Calculated properties

With r2SCAN+rVV10, we obtain for a film of CaCu5-type ThIr5(0001) on hexagonal GaS(0001) a shortest nearest-neighbour distance across the interface of 2.29 Å and an interfacial dipole shift of 0.838 eV. Calculations on a film of hexagonal WB2(0001) on rhombohedral GeSb2Te4(0001) with r2SCAN+rVV10 yield a shortest nearest-neighbour distance across the interface of 2.67 Å and an interfacial dipole shift of 0.674 eV. Calculations on a film of C15 PrMg2(110) on tetragonal AgInS2(101) with r2SCAN+rVV10 yield a shortest nearest-neighbour distance across the interface of 2.44 Å and an interfacial dipole shift of -1.74 eV. Calculations on a film of orthorhombic Si2CN4(100) on rhombohedral IrF3(10-14) with r2SCAN+rVV10 yield a shortest nearest-neighbour distance across the interface of 1.64 Å. With r2SCAN+rVV10, we obtain for P-6m2 MoC(10-10) on P63/mmc CaIn2P2(0001) a shortest nearest-neighbour distance across the interface of 2.23 Å and an interfacial dipole shift of 0.876 eV. Calculations on a film of cubic Laves phase HfMo2(111) on rhombohedral MnTiO3(0001) with r2SCAN+rVV10 yield a shortest nearest-neighbour distance across the interface of 2.24 Å and an interfacial dipole shift of 0.268 eV. With r2SCAN+rVV10, we obtain for a film of tetragonal TiAl(101) on orthorhombic ThS2(001), coincidence cell 2 a shortest nearest-neighbour distance across the interface of 2.38 Å and an interfacial dipole shift of 0.762 eV. With r2SCAN+rVV10, we obtain for Im-3m V(111) on R3m InGaZnO4(11-20) a shortest nearest-neighbour distance across the interface of 1.85 Å and an interfacial dipole shift of -0.188 eV. With r2SCAN+rVV10, we obtain for P6/mmm ThNi2(10-11) on Fdd2 Sr3P4(010) a shortest nearest-neighbour distance across the interface of 2.15 Å and an interfacial dipole shift of 0.266 eV. With r2SCAN+rVV10, we obtain for a film of rock-salt MgO(100) on cubic ZnAl2O4(100) a shortest nearest-neighbour distance across the interface of 1.84 Å. With r2SCAN+rVV10, we obtain for a film of bcc K(110) on wurtzite-derived Zn2PN3(100) a shortest nearest-neighbour distance across the interface of 2.62 Å and an interfacial dipole shift of -1.15 eV. Calculations on a film of α-Ta(110) on rock-salt MgO(100), coincidence cell 2 with r2SCAN+rVV10 yield a shortest nearest-neighbour distance across the interface of 2.14 Å and an interfacial dipole shift of 2.46 eV. Calculations on a film of bcc Li(100) on orthorhombic Ta5B6(010), coincidence cell 4 with r2SCAN+rVV10 yield a shortest nearest-neighbour distance across the interface of 2.14 Å. Calculations on a film of rhombohedral Ni3S2(21-31) on orthorhombic Si2N2O(110) with r2SCAN+rVV10 yield a shortest nearest-neighbour distance across the interface of 1.71 Å and an interfacial dipole shift of -0.418 eV. Calculations on a film of body-centered tetragonal In(001) on tetragonal Zr3GeO8(001) with r2SCAN+rVV10 yield a shortest nearest-neighbour distance across the interface of 2.45 Å and an interfacial dipole shift of -0.231 eV. With r2SCAN+rVV10, we obtain for a film of PbFCl-type BaHCl(001) on cubic Si(100) a shortest nearest-neighbour distance across the interface of 2.38 Å and an interfacial dipole shift of -0.856 eV.